Simulation summary

According to RPBE on rescaled PBEsol geometries, a kink in the B step (close-packed, with a triangular microfacet) on the (111) surface of Pt (space group Fm-3m) (unreconstructed, from the vicinal (17 19 9) surface with kinks 12.5 Å apart and terraces 8.0 Å wide) (remark: the same calculation in r2SCAN+rVV10 missed its lab check; not converged with the slab's thickness or the k-mesh) has a kink formation energy of 261 meV, a mean distance between thermal kinks (estimated at 25 °C for independent kinks) of 3500 nm, a mean distance between thermal kinks (estimated at 200 °C for independent kinks) of 83 nm and a mean distance between thermal kinks (estimated at 400 °C for independent kinks) of 13 nm.